r²SCAN+rVV10 run on Si(111) with a monolayer of H (one on each outermost Si atom), etch step (*Si)Si(OH)3 + HF(g) → *SiH + SiF(OH)3(g) (HF breaking the last Si-Si back bond), simulation cell of 1.15 nm² finished: zero-point contribution to the activation barrier measured from the adsorbed reactant = -0.11 eV, ZPE(TS) − ZPE(separated reactants) = -0.01 eV, ZPE correction to the reactant adsorption energy = 0.1 eV, zero-point energy correction to the reaction energy from separated reactants to separated products = 0.00 eV
r²SCAN+rVV10 run on SiO₂(101) (α-cristobalite) with a trimethylsilyl (TMS) coverage of 2.4 nm⁻², bound through O, and an OH coverage of 2.4 nm⁻², etch step (*O)Si(CH3)3 + HCl(g) → (*O)SiCl(CH3)2 + CH4(g) (HCl replacing CH3), surface area of 1.63 nm² per cell finished: zero-point energy contribution to the activation energy from the adsorbed state = 0.03 eV, zero-point correction to the apparent activation barrier, measured from the separated reactants = 0.08 eV, zero-point correction to the adsorption energy before reaction = 0.05 eV, zero-point energy correction to the reaction energy, from separated reactants to separated products = 0.08 eV
r²SCAN+rVV10 run on Cl-terminated Si(001)-(2×1), reaction H(g) + Cl* → HCl(g) (abstraction by a radical) at a surface Ge atom next to Si, A = 2.36 nm² per surface cell finished: ZPE contribution to the surface reaction barrier E_a, referenced to the adsorbed reactant = -0.01 eV, ΔZPE of the transition state relative to the separated reactants = 0.02 eV, zero-point energy correction to the adsorption energy before reaction = 0.03 eV, zero-point energy correction to the reaction energy from the separated reactants to the separated products = 0.14 eV
r²SCAN+rVV10 run on clean TiO₂-terminated (001) surface of tetragonal SrTiO₃, etch step *TiF + HF(g) → *TiF-F + H (on 1 O) (HF splitting its H-F bond; once the site has reacted with 1 HF), surface area of 1.21 nm² per cell finished: zero-point energy contribution to the activation energy from the adsorbed state = -0.01 eV, zero-point correction to the apparent activation barrier, measured from the separated reactants = 0.05 eV, zero-point correction to the adsorption energy before reaction = 0.06 eV
r²SCAN+rVV10 run on bilayer-stepped 4H-SiC(0001), otherwise H-saturated, reaction SiH2Cl* + H* → SiH2* + HCl(g) (elimination from an adsorbed fragment; the group's Cl leaves with the other site's H, and its Si atom bonds to that site) at an atom of a step's edge and a top atom bonded to it (C-SiH2Cl and Si-H), A = 2.62 nm² per surface cell finished: ΔZPE of the activation barrier, relative to the path's initial state = -0.15 eV
r²SCAN+rVV10 run on hydrogen-terminated Ge(111) surface, reaction SiH4(g) + H* → SiH3* + H2(g) (exchange with a surface group; the molecule's Si atom gives one of its own H atoms to the leaving group, and takes the surface's) at a surface Ge atom, A = 1.25 nm² per surface cell finished: ZPE contribution to the surface reaction barrier E_a, referenced to the adsorbed reactant = -0.13 eV, ΔZPE of the transition state relative to the separated reactants = -0.09 eV, zero-point energy correction to the adsorption energy before reaction = 0.03 eV, zero-point energy correction to the reaction energy from the separated reactants to the separated products = -0.10 eV